Relaxed structures from a DFT study of SiH2Cl adsorbed on Si-terminated NbSi2(10-12) precovered with 7.8 CH3O per nm²

They can include metastable forms and reference structures, such as a clean host or a free molecule. Learned potentials proposed many of the starting structures, and made any amorphous part.

A slab (C12ClH38Nb27O12Si61), relaxed in rev-vdW-DF2 with the first 45 atoms held:
151
Lattice="14.3393 0 0 -4.658 10.7008 0 0 0 25" pbc="T T F"
Si 10.837 1.617 6
Si 6.56 2.243 6.037
Si -0.275 5.184 6
Si 9.787 5.81 6.037
Si 2.952 8.751 6
Si -1.325 9.377 6.037
Si 13.782 0.504 6.487
Si 2.67 4.071 6.487
Si 5.897 7.638 6.487
Nb 8.364 0.541 6.881
Si 4.105 1.081 6.863
Nb 11.592 4.108 6.881
Si 7.332 4.648 6.863
Nb 0.479 7.674 6.881
Si 10.559 8.215 6.863
Nb 0.284 2.986 7.313
Nb 3.511 6.553 7.313
Nb 6.738 10.12 7.313
Nb 1.702 0.082 7.744
Nb 4.929 3.648 7.744
Nb 8.156 7.215 7.744
Si 9.119 3.031 7.763
Si -1.993 6.598 7.763
Si 1.234 10.165 7.763
Si 12.238 1.901 8.138
Si 1.126 5.468 8.138
Si 4.353 9.035 8.138
Si 6.803 2.023 8.588
Si 2.526 2.649 8.626
Si 10.03 5.59 8.588
Si 5.753 6.216 8.626
Si -1.082 9.157 8.588
Si 8.981 9.783 8.626
Si 9.748 0.911 9.076
Si -1.364 4.478 9.076
Si 1.863 8.045 9.076
Nb 4.331 0.947 9.47
Si 0.071 1.487 9.451
Nb 7.558 4.514 9.47
Si 3.298 5.054 9.451
Nb 10.785 8.081 9.47
Si 6.525 8.621 9.451
Nb 10.589 3.393 9.901
Nb -0.523 6.96 9.901
Nb 2.704 10.526 9.901
Nb 12.016 0.499 10.309
Si 5.087 3.432 10.326
Nb 0.911 4.056 10.303
Si 8.319 6.997 10.31
Nb 4.132 7.636 10.311
Si -2.808 10.578 10.322
Si 8.223 2.279 10.688
Si 11.453 5.843 10.683
Si 0.34 9.418 10.694
Si 5.946 6.015 11.226
Si 1.709 6.617 11.233
Si 9.157 9.562 11.227
Si 4.919 10.177 11.246
Si 2.774 2.483 11.29
Si 12.833 3.045 11.259
Si 8.966 4.908 11.701
Si -2.135 8.445 11.69
Si 5.706 1.377 11.751
Nb 3.536 4.966 11.999
Nb 6.743 8.528 11.986
Si 10.412 1.879 12.078
Si -0.706 5.431 12.077
Si 2.51 9.011 12.095
Nb 0.341 1.39 12.161
Nb 3.335 0.2 12.411
Nb 6.625 3.806 12.354
Nb 9.824 7.327 12.376
Si 12.053 0.273 12.914
Nb 7.956 0.813 12.863
Si 0.99 3.96 12.916
Nb 11.187 4.392 12.861
Nb 0.083 7.951 12.852
Si 4.174 7.476 12.953
Si 7.471 6.366 13.106
Si -3.669 9.776 13.11
Si 4.371 2.937 13.379
Si 8.861 3.129 13.436
Si -2.24 6.701 13.436
Si 0.929 10.287 13.456
Si 2.317 5.575 14.111
Si 5.505 9.074 14.123
H 3.353 0.681 14.216
Si 13.205 1.896 14.17
Si 1.831 1.355 14.31
O 6.951 5.212 14.281
O 10.085 8.652 14.294
O 12.386 3.387 14.527
O 1.306 6.955 14.503
O 4.571 10.502 14.525
O 6.551 0.356 14.636
O 9.742 3.96 14.649
O -1.414 7.59 14.639
H 2.253 2.655 14.934
O 4.912 2.663 14.949
H 8.274 9.355 15.073
H 10.511 1.322 15.162
H -0.68 4.902 15.167
H 2.529 8.494 15.192
H 5.161 5.65 15.261
C 9.162 8.793 15.389
C 6.22 5.455 15.489
C 9.699 0.692 15.558
C -1.464 4.245 15.577
C 1.714 7.851 15.559
O 13.549 1.409 15.722
O 2.715 5.164 15.689
H 8.846 7.78 15.68
O 5.967 8.608 15.675
H 0.847 8.463 15.833
H 8.863 1.331 15.865
H 12.036 4.85 15.942
C 9.394 4.353 15.97
H 9.338 5.453 16.028
H 6.66 6.317 16.008
C -1.622 7.672 16.048
C 6.479 0.386 16.053
H 6.29 4.556 16.112
H 8.417 3.928 16.247
H 9.666 9.304 16.219
Cl 1.836 0.296 16.258
C 4.459 2.788 16.288
H -2.664 7.404 16.286
H 10.07 0.122 16.419
H 5.446 0.196 16.382
H 6.786 1.382 16.398
H -1.043 3.648 16.397
H 2.065 7.289 16.435
H -1.447 8.707 16.37
H 3.75 1.987 16.547
H 3.995 3.763 16.454
H 2.494 10.33 16.488
H 1.45 3.778 16.597
H -0.939 6.986 16.576
H 4.538 7.362 16.556
H 10.157 3.985 16.675
C 1.786 4.822 16.713
H 0.901 5.48 16.704
C 5.067 8.313 16.736
H 12.307 0.17 16.825
C 12.771 1.169 16.873
H 4.308 9.102 16.874
H 11.97 1.92 17.006
H 5.333 2.7 16.954
H 13.44 1.204 17.748
H 2.291 4.927 17.687
H 5.652 8.227 17.666

A slab (C12ClH38Nb27O12Si61), relaxed in rev-vdW-DF2 with the first 45 atoms held:
151
Lattice="14.3393 0 0 -4.658 10.7008 0 0 0 25" pbc="T T F"
Si 10.837 1.617 6
Si 6.56 2.243 6.037
Si -0.275 5.184 6
Si 9.787 5.81 6.037
Si 2.952 8.751 6
Si -1.325 9.377 6.037
Si 13.782 0.504 6.487
Si 2.67 4.071 6.487
Si 5.897 7.638 6.487
Nb 8.364 0.541 6.881
Si 4.105 1.081 6.863
Nb 11.592 4.108 6.881
Si 7.332 4.648 6.863
Nb 0.479 7.674 6.881
Si 10.559 8.215 6.863
Nb 0.284 2.986 7.313
Nb 3.511 6.553 7.313
Nb 6.738 10.12 7.313
Nb 1.702 0.082 7.744
Nb 4.929 3.648 7.744
Nb 8.156 7.215 7.744
Si 9.119 3.031 7.763
Si -1.993 6.598 7.763
Si 1.234 10.165 7.763
Si 12.238 1.901 8.138
Si 1.126 5.468 8.138
Si 4.353 9.035 8.138
Si 6.803 2.023 8.588
Si 2.526 2.649 8.626
Si 10.03 5.59 8.588
Si 5.753 6.216 8.626
Si -1.082 9.157 8.588
Si 8.981 9.783 8.626
Si 9.748 0.911 9.076
Si -1.364 4.478 9.076
Si 1.863 8.045 9.076
Nb 4.331 0.947 9.47
Si 0.071 1.487 9.451
Nb 7.558 4.514 9.47
Si 3.298 5.054 9.451
Nb 10.785 8.081 9.47
Si 6.525 8.621 9.451
Nb 10.589 3.393 9.901
Nb -0.523 6.96 9.901
Nb 2.704 10.526 9.901
Nb 12.016 0.499 10.309
Si 5.087 3.431 10.323
Nb 0.909 4.057 10.302
Si 8.319 6.997 10.311
Nb 4.131 7.637 10.311
Si -2.806 10.578 10.325
Si 8.223 2.28 10.688
Si 11.454 5.843 10.683
Si 0.341 9.417 10.7
Si 5.946 6.015 11.224
Si 1.707 6.617 11.236
Si 9.157 9.559 11.226
Si 4.918 10.177 11.247
Si 2.767 2.481 11.278
Si 12.833 3.044 11.26
Si 5.709 1.37 11.748
Si 8.964 4.908 11.703
Si -2.131 8.446 11.694
Nb 3.536 4.965 11.99
Nb 6.741 8.528 11.986
Si 10.412 1.881 12.08
Si -0.704 5.431 12.079
Si 2.511 9.014 12.1
Nb 0.338 1.387 12.162
Nb 3.334 0.208 12.42
Nb 6.622 3.806 12.352
Nb 9.825 7.325 12.377
Si 12.053 0.274 12.912
Nb 7.955 0.814 12.865
Si 0.991 3.956 12.915
Nb 11.186 4.394 12.861
Nb 0.088 7.95 12.86
Si 4.175 7.471 12.951
Si 7.465 6.364 13.11
Si -3.671 9.773 13.113
Si 4.354 2.916 13.347
Si 8.859 3.132 13.437
Si -2.238 6.701 13.438
Si 0.929 10.289 13.472
Si 2.335 5.549 14.119
Si 5.499 9.073 14.121
H 3.346 0.672 14.232
Si 13.202 1.901 14.169
Si 1.814 1.342 14.321
O 6.937 5.209 14.282
O 10.079 8.645 14.293
O 12.387 3.394 14.525
O 1.322 6.929 14.511
O 4.562 10.501 14.529
O 6.529 0.407 14.647
O 9.742 3.962 14.65
O -1.405 7.586 14.641
O 4.908 2.764 14.922
H 2.226 2.637 14.956
H 10.541 1.297 15.144
H 8.277 9.375 15.07
H -0.678 4.908 15.166
H 2.543 8.479 15.175
H 5.15 5.655 15.266
C 9.146 8.781 15.381
C 9.714 0.695 15.549
C 6.205 5.444 15.492
C -1.462 4.251 15.575
C 1.744 7.826 15.559
H 8.799 7.77 15.64
O 13.536 1.413 15.722
O 2.74 5.117 15.69
O 5.977 8.612 15.669
H 8.896 1.363 15.844
H 12.038 4.856 15.941
H 0.877 8.427 15.857
C 9.391 4.369 15.965
H 9.339 5.469 16.014
H 6.659 6.291 16.025
C -1.608 7.673 16.05
C 6.568 0.316 16.063
H 6.257 4.533 16.1
C 4.435 2.591 16.241
H 8.411 3.951 16.243
H 9.652 9.257 16.23
Cl 1.796 0.266 16.259
H -2.652 7.418 16.292
H 10.068 0.128 16.42
H 4.043 1.577 16.401
H -1.041 3.653 16.395
H 2.124 7.267 16.426
H -1.42 8.707 16.369
H 2.68 10.299 16.386
H 0.93 10.699 16.448
H 6.805 1.309 16.471
H 3.654 3.318 16.479
H 4.534 7.376 16.541
H 1.444 3.789 16.641
H -0.93 6.981 16.578
H 10.15 4.005 16.676
C 1.801 4.83 16.724
H 0.926 5.501 16.69
C 5.1 8.3 16.744
H 12.308 0.177 16.842
C 12.763 1.181 16.878
H 5.279 2.754 16.933
H 4.375 9.108 16.943
H 11.956 1.927 17.003
H 2.305 4.958 17.695
H 5.709 8.152 17.65
H 13.435 1.231 17.75

A slab (C12ClH38Nb27O12Si61), relaxed in rev-vdW-DF2 with the first 45 atoms held:
151
Lattice="14.3393 0 0 -4.658 10.7008 0 0 0 25" pbc="T T F"
Si 10.837 1.617 6
Si 6.56 2.243 6.037
Si -0.275 5.184 6
Si 9.787 5.81 6.037
Si 2.952 8.751 6
Si -1.325 9.377 6.037
Si 13.782 0.504 6.487
Si 2.67 4.071 6.487
Si 5.897 7.638 6.487
Nb 8.364 0.541 6.881
Si 4.105 1.081 6.863
Nb 11.592 4.108 6.881
Si 7.332 4.648 6.863
Nb 0.479 7.674 6.881
Si 10.559 8.215 6.863
Nb 0.284 2.986 7.313
Nb 3.511 6.553 7.313
Nb 6.738 10.12 7.313
Nb 1.702 0.082 7.744
Nb 4.929 3.648 7.744
Nb 8.156 7.215 7.744
Si 9.119 3.031 7.763
Si -1.993 6.598 7.763
Si 1.234 10.165 7.763
Si 12.238 1.901 8.138
Si 1.126 5.468 8.138
Si 4.353 9.035 8.138
Si 6.803 2.023 8.588
Si 2.526 2.649 8.626
Si 10.03 5.59 8.588
Si 5.753 6.216 8.626
Si -1.082 9.157 8.588
Si 8.981 9.783 8.626
Si 9.748 0.911 9.076
Si -1.364 4.478 9.076
Si 1.863 8.045 9.076
Nb 4.331 0.947 9.47
Si 0.071 1.487 9.451
Nb 7.558 4.514 9.47
Si 3.298 5.054 9.451
Nb 10.785 8.081 9.47
Si 6.525 8.621 9.451
Nb 10.589 3.393 9.901
Nb -0.523 6.96 9.901
Nb 2.704 10.526 9.901
Nb 12.024 0.494 10.312
Si 5.1 3.451 10.319
Nb 0.897 4.069 10.306
Si 8.315 7.001 10.327
Nb 4.123 7.62 10.292
Si -2.796 10.568 10.325
Si 8.222 2.283 10.72
Si 11.447 5.854 10.706
Si 0.331 9.415 10.697
Si 2.719 2.437 11.202
Si 12.804 3.05 11.25
Si 1.697 6.619 11.25
Si 4.932 10.181 11.239
Si 5.974 6.023 11.298
Si 9.181 9.584 11.324
Si 5.75 1.326 11.709
Si 8.901 4.922 11.75
Si -2.186 8.48 11.767
Nb 0.321 1.416 11.956
Nb 3.527 4.969 11.988
Nb 6.749 8.511 11.959
Si 10.408 1.877 12.112
Si -0.71 5.455 12.107
Si 2.536 8.995 12.087
Nb 3.364 0.226 12.391
Nb 9.799 7.322 12.417
Nb 6.552 3.736 12.458
Si 12.071 0.312 12.946
Nb 7.988 0.799 12.889
Si 0.952 3.899 12.939
Nb 11.184 4.388 12.872
Si 4.21 7.464 12.927
Nb 0.074 7.961 12.879
Si 4.215 2.763 13.073
Si -3.628 9.99 13.248
Si 0.988 10.277 13.442
Si 8.846 3.154 13.499
Si 7.434 6.556 13.477
Si -2.261 6.717 13.5
Si 13.432 1.925 14.09
Si 2.262 5.516 14.118
Si 5.6 9.019 14.129
O 3.742 1.67 14.314
H 5.982 3.579 14.305
O 8.872 6.989 14.399
O 12.441 3.321 14.501
O 1.353 6.965 14.535
O 4.587 10.394 14.532
O 6.547 0.381 14.661
O 9.718 4.062 14.695
O -1.386 7.631 14.693
Si 6.142 5.141 14.785
O -3.979 9.512 14.825
H 4.783 5.575 15.141
H 2.703 8.473 15.078
H 10.479 1.219 15.218
H -0.508 4.689 15.227
H 2.055 2.217 15.412
C 1.917 7.851 15.534
C 9.674 0.569 15.593
O -0.431 1.494 15.639
C 3.129 2.026 15.561
C -1.415 4.165 15.566
O 2.692 5.037 15.668
O 6.116 8.565 15.658
H -2.097 9.847 15.658
H 12.141 4.893 15.794
C 9.087 7.15 15.798
H 8.815 1.178 15.894
H 1.114 8.495 15.911
C -3.165 9.866 15.932
C 6.238 0.696 16.016
H 3.622 2.92 15.963
H 10.158 6.992 16.001
C 9.898 3.748 16.083
C -1.204 7.359 16.08
H 8.805 8.168 16.097
H 6.246 1.788 16.158
H 10.74 3.059 16.219
H -0.427 6.6 16.235
H 7.984 10.618 16.175
H 1.233 0.17 16.289
H 5.243 0.301 16.273
H 3.254 1.186 16.256
H 8.487 6.416 16.35
H 2.352 7.27 16.358
H 8.98 3.307 16.485
H -1.182 3.569 16.461
H -2.15 7.012 16.524
H 5.389 10.698 16.453
C 13.065 0.85 16.587
H 10.097 4.684 16.624
H 4.911 7.159 16.617
H -0.905 8.29 16.583
H 6.985 0.231 16.68
H 1.279 3.857 16.653
H -3.341 9.138 16.74
Cl 6.745 4.543 16.781
C 1.876 4.774 16.797
C 5.291 8.184 16.754
H 12.235 1.506 16.907
H 4.428 8.861 16.882
H 1.184 5.604 17.02
H 13.67 0.606 17.475
H 2.537 4.635 17.668
H 5.904 8.213 17.668

A slab (C12ClH38Nb27O12Si61), relaxed in rev-vdW-DF2 with the first 45 atoms held:
151
Lattice="14.3393 0 0 -4.658 10.7008 0 0 0 25" pbc="T T F"
Si 10.837 1.617 6
Si 6.56 2.243 6.037
Si -0.275 5.184 6
Si 9.787 5.81 6.037
Si 2.952 8.751 6
Si -1.325 9.377 6.037
Si 13.782 0.504 6.487
Si 2.67 4.071 6.487
Si 5.897 7.638 6.487
Nb 8.364 0.541 6.881
Si 4.105 1.081 6.863
Nb 11.592 4.108 6.881
Si 7.332 4.648 6.863
Nb 0.479 7.674 6.881
Si 10.559 8.215 6.863
Nb 0.284 2.986 7.313
Nb 3.511 6.553 7.313
Nb 6.738 10.12 7.313
Nb 1.702 0.082 7.744
Nb 4.929 3.648 7.744
Nb 8.156 7.215 7.744
Si 9.119 3.031 7.763
Si -1.993 6.598 7.763
Si 1.234 10.165 7.763
Si 12.238 1.901 8.138
Si 1.126 5.468 8.138
Si 4.353 9.035 8.138
Si 6.803 2.023 8.588
Si 2.526 2.649 8.626
Si 10.03 5.59 8.588
Si 5.753 6.216 8.626
Si -1.082 9.157 8.588
Si 8.981 9.783 8.626
Si 9.748 0.911 9.076
Si -1.364 4.478 9.076
Si 1.863 8.045 9.076
Nb 4.331 0.947 9.47
Si 0.071 1.487 9.451
Nb 7.558 4.514 9.47
Si 3.298 5.054 9.451
Nb 10.785 8.081 9.47
Si 6.525 8.621 9.451
Nb 10.589 3.393 9.901
Nb -0.523 6.96 9.901
Nb 2.704 10.526 9.901
Nb 12.016 0.499 10.308
Si 5.087 3.43 10.323
Nb 0.909 4.057 10.302
Si 8.319 6.997 10.311
Nb 4.132 7.637 10.311
Si -2.806 10.577 10.326
Si 8.224 2.28 10.689
Si 11.454 5.843 10.683
Si 0.341 9.417 10.702
Si 5.946 6.015 11.224
Si 1.707 6.617 11.236
Si 9.157 9.559 11.226
Si 4.918 10.177 11.247
Si 2.766 2.48 11.276
Si 12.833 3.045 11.26
Si 5.71 1.368 11.748
Si 8.963 4.908 11.703
Si -2.13 8.446 11.695
Nb 3.537 4.965 11.988
Nb 6.742 8.528 11.985
Si 10.412 1.882 12.08
Si -0.704 5.431 12.079
Si 2.512 9.014 12.101
Nb 0.337 1.387 12.162
Nb 3.334 0.209 12.422
Nb 6.622 3.806 12.352
Nb 9.825 7.326 12.378
Si 12.053 0.274 12.91
Nb 7.956 0.814 12.866
Si 0.991 3.956 12.913
Nb 11.186 4.394 12.861
Nb 0.089 7.949 12.862
Si 4.175 7.47 12.951
Si 7.465 6.364 13.11
Si -3.671 9.773 13.113
Si 4.351 2.911 13.341
Si 8.859 3.132 13.438
Si -2.237 6.701 13.439
Si 0.93 10.289 13.475
Si 2.34 5.543 14.12
Si 5.501 9.071 14.121
H 3.342 0.664 14.237
Si 13.2 1.903 14.168
Si 1.814 1.344 14.321
O 6.938 5.209 14.282
O 10.079 8.648 14.295
O 12.392 3.399 14.526
O 1.326 6.923 14.513
O 4.563 10.499 14.53
O 9.744 3.961 14.65
O -1.401 7.584 14.642
O 6.527 0.413 14.65
O 4.905 2.78 14.917
H 2.229 2.64 14.951
H 10.55 1.293 15.135
H 8.292 9.407 15.082
H -0.67 4.915 15.158
H 2.547 8.473 15.173
H 5.155 5.66 15.272
C 9.146 8.787 15.383
C 9.723 0.694 15.546
C 6.209 5.441 15.495
C -1.45 4.256 15.573
C 1.75 7.819 15.56
H 8.776 7.78 15.625
O 13.525 1.409 15.72
O 2.748 5.108 15.69
O 5.981 8.608 15.667
H 8.909 1.364 15.844
H 12.053 4.858 15.948
H 0.883 8.419 15.86
C 9.396 4.369 15.966
H 9.34 5.47 16.012
H 6.669 6.282 16.032
C -1.609 7.684 16.049
C 6.589 0.302 16.065
H 6.256 4.527 16.098
C 4.438 2.563 16.232
H 8.42 3.946 16.249
H 9.661 9.238 16.241
Cl 1.788 0.278 16.264
H -2.654 7.431 16.289
H 10.082 0.128 16.415
H 4.08 1.534 16.371
H -1.02 3.657 16.388
H 2.133 7.262 16.425
H -1.423 8.722 16.36
H 2.712 10.288 16.366
H 6.822 1.291 16.483
H 3.633 3.258 16.484
H 4.54 7.375 16.547
H 0.96 10.669 16.461
H 1.449 3.785 16.644
H -0.933 6.997 16.585
H 10.16 4.009 16.675
C 1.812 4.824 16.727
H 0.94 5.499 16.698
C 5.11 8.297 16.747
H 12.315 0.202 16.888
C 12.755 1.214 16.885
H 5.277 2.741 16.927
H 4.387 9.107 16.949
H 11.938 1.951 16.98
H 5.723 8.149 17.65
H 2.321 4.948 17.696
H 13.424 1.307 17.756

A slab (C12ClH38Nb27O12Si61), relaxed in rev-vdW-DF2 with the first 45 atoms held:
151
Lattice="14.3393 0 0 -4.658 10.7008 0 0 0 25" pbc="T T F"
Si 10.837 1.617 6
Si 6.56 2.243 6.037
Si -0.275 5.184 6
Si 9.787 5.81 6.037
Si 2.952 8.751 6
Si -1.325 9.377 6.037
Si 13.782 0.504 6.487
Si 2.67 4.071 6.487
Si 5.897 7.638 6.487
Nb 8.364 0.541 6.881
Si 4.105 1.081 6.863
Nb 11.592 4.108 6.881
Si 7.332 4.648 6.863
Nb 0.479 7.674 6.881
Si 10.559 8.215 6.863
Nb 0.284 2.986 7.313
Nb 3.511 6.553 7.313
Nb 6.738 10.12 7.313
Nb 1.702 0.082 7.744
Nb 4.929 3.648 7.744
Nb 8.156 7.215 7.744
Si 9.119 3.031 7.763
Si -1.993 6.598 7.763
Si 1.234 10.165 7.763
Si 12.238 1.901 8.138
Si 1.126 5.468 8.138
Si 4.353 9.035 8.138
Si 6.803 2.023 8.588
Si 2.526 2.649 8.626
Si 10.03 5.59 8.588
Si 5.753 6.216 8.626
Si -1.082 9.157 8.588
Si 8.981 9.783 8.626
Si 9.748 0.911 9.076
Si -1.364 4.478 9.076
Si 1.863 8.045 9.076
Nb 4.331 0.947 9.47
Si 0.071 1.487 9.451
Nb 7.558 4.514 9.47
Si 3.298 5.054 9.451
Nb 10.785 8.081 9.47
Si 6.525 8.621 9.451
Nb 10.589 3.393 9.901
Nb -0.523 6.96 9.901
Nb 2.704 10.526 9.901
Nb 12.016 0.499 10.308
Si 5.087 3.43 10.323
Nb 0.909 4.058 10.302
Si 8.319 6.997 10.311
Nb 4.131 7.637 10.311
Si -2.806 10.577 10.326
Si 8.223 2.28 10.689
Si 11.454 5.843 10.683
Si 0.341 9.417 10.702
Si 5.946 6.015 11.223
Si 1.707 6.618 11.236
Si 9.157 9.559 11.226
Si 4.918 10.177 11.247
Si 2.766 2.481 11.277
Si 12.833 3.045 11.26
Si 5.71 1.369 11.747
Si 8.963 4.909 11.703
Si -2.131 8.446 11.696
Nb 3.536 4.965 11.988
Nb 6.741 8.528 11.985
Si 10.412 1.882 12.08
Si -0.704 5.431 12.079
Si 2.511 9.014 12.102
Nb 0.337 1.387 12.161
Nb 3.333 0.209 12.422
Nb 6.622 3.807 12.352
Nb 9.825 7.325 12.378
Si 12.052 0.274 12.91
Nb 7.955 0.815 12.865
Si 0.99 3.955 12.913
Nb 11.186 4.394 12.861
Nb 0.089 7.95 12.862
Si 4.175 7.471 12.951
Si 7.465 6.364 13.11
Si -3.671 9.773 13.113
Si 4.351 2.913 13.342
Si 8.859 3.133 13.437
Si -2.237 6.701 13.439
Si 0.929 10.29 13.475
Si 2.339 5.543 14.12
Si 5.5 9.073 14.121
H 3.342 0.67 14.235
Si 13.2 1.901 14.168
Si 1.812 1.342 14.322
O 6.935 5.21 14.282
O 10.079 8.646 14.294
O 12.39 3.396 14.525
O 1.326 6.924 14.512
O 4.561 10.501 14.53
O 6.524 0.416 14.65
O -1.402 7.583 14.642
O 9.744 3.96 14.651
O 4.901 2.783 14.919
H 2.223 2.639 14.954
H 10.547 1.294 15.138
H 8.286 9.395 15.075
H -0.673 4.909 15.165
H 2.543 8.477 15.172
H 5.149 5.659 15.265
C 9.146 8.786 15.382
C 9.718 0.697 15.547
C 6.203 5.444 15.492
C -1.456 4.251 15.576
C 1.75 7.82 15.56
H 8.784 7.777 15.631
O 13.529 1.409 15.72
O 2.744 5.107 15.69
O 5.98 8.613 15.668
H 8.903 1.369 15.841
H 12.046 4.855 15.946
H 0.882 8.416 15.864
C 9.387 4.383 15.96
H 9.322 5.484 15.992
H 6.66 6.287 16.027
C -1.61 7.679 16.05
C 6.584 0.305 16.065
H 6.25 4.531 16.097
C 4.434 2.565 16.234
H 8.412 3.958 16.244
H 9.657 9.247 16.236
Cl 1.79 0.272 16.262
H -2.655 7.425 16.29
H 10.072 0.132 16.419
H 4.077 1.535 16.373
H -1.031 3.652 16.392
H 2.137 7.262 16.423
H -1.424 8.716 16.364
H 2.707 10.292 16.367
H 6.816 1.294 16.483
H 3.627 3.258 16.487
H 4.542 7.376 16.548
H 0.954 10.672 16.458
H 1.442 3.787 16.643
H -0.935 6.99 16.584
H 10.15 4.039 16.677
C 1.807 4.825 16.726
H 0.937 5.502 16.696
C 5.108 8.302 16.746
H 12.307 0.185 16.86
C 12.759 1.192 16.881
H 5.272 2.744 16.93
H 4.381 9.109 16.945
H 11.95 1.936 16.996
H 2.316 4.949 17.696
H 5.72 8.159 17.651
H 13.431 1.257 17.751

A slab (C12H36Nb27O12Si60), relaxed in rev-vdW-DF2 with the first 45 atoms held:
147
Lattice="14.3393 0 0 -4.658 10.7008 0 0 0 25" pbc="T T F"
Si 10.837 1.617 6
Si 6.56 2.243 6.037
Si -0.275 5.184 6
Si 9.787 5.81 6.037
Si 2.952 8.751 6
Si -1.325 9.377 6.037
Si 13.782 0.504 6.487
Si 2.67 4.071 6.487
Si 5.897 7.638 6.487
Nb 8.364 0.541 6.881
Si 4.105 1.081 6.863
Nb 11.592 4.108 6.881
Si 7.332 4.648 6.863
Nb 0.479 7.674 6.881
Si 10.559 8.215 6.863
Nb 0.284 2.986 7.313
Nb 3.511 6.553 7.313
Nb 6.738 10.12 7.313
Nb 1.702 0.082 7.744
Nb 4.929 3.648 7.744
Nb 8.156 7.215 7.744
Si 9.119 3.031 7.763
Si -1.993 6.598 7.763
Si 1.234 10.165 7.763
Si 12.238 1.901 8.138
Si 1.126 5.468 8.138
Si 4.353 9.035 8.138
Si 6.803 2.023 8.588
Si 2.526 2.649 8.626
Si 10.03 5.59 8.588
Si 5.753 6.216 8.626
Si -1.082 9.157 8.588
Si 8.981 9.783 8.626
Si 9.748 0.911 9.076
Si -1.364 4.478 9.076
Si 1.863 8.045 9.076
Nb 4.331 0.947 9.47
Si 0.071 1.487 9.451
Nb 7.558 4.514 9.47
Si 3.298 5.054 9.451
Nb 10.785 8.081 9.47
Si 6.525 8.621 9.451
Nb 10.589 3.393 9.901
Nb -0.523 6.96 9.901
Nb 2.704 10.526 9.901
Nb 12.019 0.501 10.309
Si 5.098 3.434 10.323
Nb 0.907 4.068 10.309
Si 8.325 7.001 10.323
Nb 4.134 7.635 10.309
Si -2.788 10.568 10.323
Si 8.224 2.287 10.696
Si 11.451 5.853 10.695
Si 0.339 9.42 10.695
Si 2.727 2.448 11.239
Si 12.815 3.059 11.246
Si 5.954 6.015 11.239
Si 1.703 6.626 11.246
Si 9.181 9.582 11.239
Si 4.93 10.193 11.246
Si 5.727 1.355 11.723
Si 8.954 4.921 11.723
Si -2.158 8.488 11.723
Nb 0.302 1.407 11.989
Nb 3.529 4.973 11.989
Nb 6.757 8.541 11.99
Si 10.418 1.875 12.094
Si -0.694 5.441 12.094
Si 2.533 9.008 12.094
Nb 3.367 0.223 12.412
Nb 6.593 3.79 12.413
Nb 9.82 7.357 12.413
Si 12.081 0.339 12.949
Nb 7.963 0.827 12.873
Si 0.97 3.906 12.948
Nb 11.19 4.394 12.873
Si 4.197 7.473 12.948
Nb 0.078 7.961 12.873
Si 4.232 2.813 13.14
Si 7.459 6.381 13.139
Si -3.653 9.948 13.139
Si 8.87 3.143 13.442
Si -2.242 6.71 13.441
Si 0.985 10.277 13.442
Si 13.42 1.948 14.123
Si 2.309 5.515 14.124
Si 5.534 9.082 14.123
O 3.664 1.628 14.288
O 6.891 5.196 14.288
O 10.118 8.764 14.288
O 12.473 3.364 14.531
O 1.361 6.93 14.531
O 4.587 10.498 14.531
O 6.549 0.354 14.686
O 9.778 3.921 14.686
O -1.335 7.488 14.686
H 10.439 1.387 15.172
H 1.872 2.229 15.176
H -0.671 4.955 15.169
H 5.1 5.797 15.176
H 2.553 8.523 15.17
H 8.325 9.361 15.175
C 2.853 1.817 15.452
C 6.081 5.387 15.452
C 9.308 8.956 15.452
C 9.694 0.685 15.576
C -1.415 4.253 15.575
C 1.811 7.819 15.576
O -0.46 1.457 15.67
O 2.767 5.022 15.67
O 5.992 8.589 15.67
H 5.96 2.003 15.809
H 9.189 5.576 15.799
H -1.926 9.139 15.805
H 2.7 0.832 15.919
C 6.113 0.917 15.92
H 8.824 1.245 15.944
H 5.929 4.402 15.921
C 9.343 4.491 15.917
H 12.055 4.814 15.944
H 9.16 7.972 15.925
C -1.771 8.053 15.919
H 0.941 8.377 15.946
H 3.367 2.496 16.149
H 6.595 6.068 16.148
H 9.82 9.641 16.145
H 5.168 0.449 16.237
H 8.398 4.025 16.238
H -2.715 7.585 16.238
H 10.148 0.117 16.4
H -0.96 3.686 16.398
H 2.268 7.252 16.398
H 12.557 0.225 16.71
H 6.881 0.728 16.688
H 1.45 3.788 16.716
H 10.111 4.307 16.685
H 4.67 7.354 16.707
H -1.002 7.868 16.686
C 12.985 1.24 16.755
H 12.148 1.959 16.761
C 1.874 4.806 16.756
H 1.033 5.521 16.759
C 5.097 8.37 16.754
H 4.259 9.088 16.761
H 13.548 1.347 17.696
H 2.436 4.92 17.697
H 5.66 8.476 17.696
